Computed values

Task: estimate the HISS result for rhombohedral Pd4Ag3Au (space group No. 166).
Answer: calculated band gap 0.00 eV

Q: What does HSE06 give for orthorhombic Sr2RhZn (space group No. 38)?
A: The calculated band gap is 0.00 eV.